Simulation summary

DFT-r2SCAN predicts that ZrAgAl2 (P4/mmm, no. 123) has a heat of formation of -0.39 eV per atom.
DFT-r2SCAN predicts that BaSr12 (I4/m, no. 87) has a heat of formation of 0.00 eV per atom.